DFT results

[r2SCAN] TiAlN2 in I41/amd, O at a vacancy trap on the Al sublattice, O next to 2 Al and 3 Ti and 1 N, host N displaced off the lattice sites, including the vacancy's formation, O taken from H2O with release of H2, removed Al referred to the pure element (remark: not checked against measurements; a site further from the vacancy may bind it more): solution energy (without zero-point energy) = 4.13 eV, solution energy (with zero-point energy) = 3.92 eV
[rev-vdW-DF2 on r²SCAN+rVV10 geometries] a-SiO2, one Ne atom, energetically preferred site in one glass model, centered 2.82 Å from the nearest atom of the unperturbed network, closest approach Ne–O at 2.84 Å (remark: not checked against measurements; a learned potential made the glass): solution energy (from the free gas, negative if bound) = -0.07 eV
[r²SCAN+rVV10] amorphous InGaZnO4, one He atom, at one cell's lowest site, centred 1.35 Å from the nearest atom of the undisturbed glass, closest contact He to O 2.55 Å (remark: not checked against measurements; a learned potential made the glass; bonds of the glass change): solution energy (from the free gas, negative if bound) = 0.24 eV, zero-point correction to the solution energy = 0.05 eV
[rev-vdW-DF2 on r²SCAN+rVV10 geometries] amorphous SiO2 with one OH group to six Si (modelled as Si36O75H6), one H2O molecule, at one cell's lowest site, centred 2.41 Å from the nearest atom of the undisturbed glass, closest contact O to H 1.65 Å (remark: not checked against measurements; the glass is a bond-switching model): solution energy (from the free gas, negative if bound) = -0.83 eV
[r²SCAN+rVV10 on rescaled r²SCAN geometries] purple gold in Fm-3m, C in an interstitial position, lowest-energy site, C coordinated by 4 Al and 1 Au, C from CH4 with H2 as by-product (remark: not checked against measurements): solution energy (without zero-point energy) = 4.43 eV, solution energy (with zero-point energy from r2SCAN) = 3.86 eV
[r²SCAN on r²SCAN+rVV10 geometries] non-crystalline SiC hydrogenated to 42 at.% H (cell formula Si40C44H60), one NH3 molecule, deepest energy well in a single cell, centered 2.28 Å from the closest atom of the undisturbed matrix, with a closest H–H contact of 1.97 Å (remark: not checked against measurements; the glass is a bond-switching model): solution energy (from the free gas, negative if bound) = 0.02 eV
[optB86b-vdW on r²SCAN geometries] TaC in Fm-3m, Ag on C's site, rich limits set by the pure elements or spontaneous vacancies, ignoring other compounds (remark: not checked against measurements): solution energy (Ta-rich, Ag from bulk Ag) = 5.20 eV, solution energy (C-rich, Ag from bulk Ag) = 5.80 eV
[RPBE on r²SCAN geometries] interstitial Ti in amorphous TiSi, initially placed in the largest voids and relaxed, averaged over sites (remark: not checked against measurements; a learned potential made the glass): solution energy (against bulk Ti) = -0.16 eV
[DD-PBE0 on r²SCAN geometries] an extra La atom in fluorosilicate glass (SiOF) with 7% F, charge 0, mean over cells' lowest sites (remark: not checked against measurements; the glass is a bond-switching model): solution energy (against a free La atom) = -2.94 eV
[RPBE on rescaled r²SCAN geometries] rhodium aluminide in Pm-3m, B in an interstitial position, lowest-energy site, B coordinated by 2 Rh and 4 Al, B from B2H6 with H2 as by-product (remark: not checked against measurements): solution energy (without zero-point energy) = 3.71 eV, solution energy (with zero-point energy from r2SCAN) = 3.41 eV
[r²SCAN+rVV10 on r²SCAN geometries] one Ir atom dissolved in the fluorosilicate dielectric (SiOF) with 7% F, charge state +3, E_F at midgap, averaged over the lowest-energy site of each cell (remark: not checked against measurements; the glass is a bond-switching model): solution energy (against bulk Ir) = 12.07 eV, solution energy (against a free Ir atom) = 4.49 eV
[PBEsol on r²SCAN geometries] TiSi2 in Fddd, W on Ti's site (remark: not checked against measurements): solution energy (against bulk W and bulk Ti) = 0.52 eV
[r2SCAN] copper dialuminide in I4/mcm, N at a vacancy trap on the Al sublattice, 4 Al in the N coordination shell, counting Al vacancy formation relative to pure Al, N supplied by NH3 with loss of H2 (remark: not checked against measurements): solution energy (without zero-point energy) = 0.63 eV, solution energy (with zero-point energy) = 0.22 eV
[r2SCAN] interstitial Mo in amorphous Zr2Al2O7, charge state +3, E_F at midgap, averaged over the lowest-energy site of each cell (remark: not checked against measurements; a learned potential made the glass): solution energy (against bulk Mo) = 0.75 eV, solution energy (against a free Mo atom) = -4.86 eV
[r2SCAN] TiN in Fm-3m, Au on N's site (remark: not checked against measurements): solution energy (against bulk Au and N2) = 8.45 eV
[r2SCAN] ruthenium aluminide in Pm-3m, Pd substitutional on Al, chemical-potential range limited by precipitation of the pure elements or by vacancies forming spontaneously, without other compounds as competing phases (remark: not checked against measurements): solution energy (Ru-rich, Pd from bulk Pd) = 0.98 eV, solution energy (Al-rich, Pd from bulk Pd) = 2.40 eV